Calculated properties

free-standing ($\bar{1}$01) slab of monoclinic (P21/c) Hf$_{0.5}$Zr$_{0.5}$O$_{2}$ with 8 cation layers, alternating planes of hafnium and zirconium, uptake of 4 H$_{2}$O per 35 Å² cell on each face
functional: r2SCAN+rVV10
remark: not checked against measurements; some molecules are loosely bound and turn easily; sensitive to the arrangement of H
magnitude of the vacuum-level step across the film: 0.00 eV
Δ(E$_{vac}$ − E$_{VBM}$) relative to the bare film (bulk VBM, mean of the two faces): 0.25 eV

a free-standing (-111) film of 3 cation layers cut from monoclinic (P21/c) HfO2, with 4 H2O taken up on each face per 44 Å² cell
functional: HSE06 on r2SCAN+rVV10 geometries
remark: not checked against measurements; some molecules are loosely bound and turn easily; sensitive to the arrangement of H
magnitude of the vacuum-level step across the film: 0.04 eV
Δ(E$_{vac}$ − E$_{VBM}$) relative to the bare film (bulk VBM, mean of the two faces): -1.80 eV